Simulation summary

| Crystal | Space group | System | Method | Remark | Result |
|---|---|---|---|---|---|
| Mg3PN | P4/mbm | electrons | HSE06 + SOC | - | peak thermoelectric power factor per relaxation time at 300 K for a thermopower magnitude of 100 μV/K or more 6.0 ×10¹⁰ W/(m K² s); peak thermoelectric power factor per relaxation time at 600 K for a thermopower magnitude of 100 μV/K or more 24 ×10¹⁰ W/(m K² s); peak thermoelectric power factor per relaxation time at 900 K for a thermopower magnitude of 100 μV/K or more 53 ×10¹⁰ W/(m K² s) |
| BaCu2F8 | #5 | electrons in the conduction band | r2SCAN + SOC | The undoped crystal's own electrons and holes change the coefficient by 10 μV/K or more up to 10¹⁹ per cm³ at 900 K, and the second set's often at heavier doping and lower temperature too. Those values hang on the gap, and on giving electrons and holes the same relaxation time. r2SCAN usually makes a gap too narrow. HSE06 gives these bands a gap of 3.42 eV; The electrons are so heavy that they may hop rather than move in bands, which the calculation assumes | peak τ-scaled power factor σS²/τ at 300 K 13 ×10¹⁰ W/(m K² s); peak τ-scaled power factor σS²/τ at 600 K 12 ×10¹⁰ W/(m K² s); peak τ-scaled power factor σS²/τ at 900 K 9.8 ×10¹⁰ W/(m K² s) |
| MgNb2O4 | Pbcm | holes | r2SCAN + SOC | - | peak τ-scaled power factor σS²/τ at 300 K 3.5 ×10¹⁰ W/(m K² s); peak τ-scaled power factor σS²/τ at 600 K 9.8 ×10¹⁰ W/(m K² s); peak τ-scaled power factor σS²/τ at 900 K 18 ×10¹⁰ W/(m K² s) |
| BaGa2Te4 | #66 | holes in the valence band | HSE06 + SOC | - | peak τ-scaled power factor σS²/τ at 300 K 6.4 ×10¹⁰ W/(m K² s); peak τ-scaled power factor σS²/τ at 600 K 19 ×10¹⁰ W/(m K² s); peak τ-scaled power factor σS²/τ at 900 K 31 ×10¹⁰ W/(m K² s) |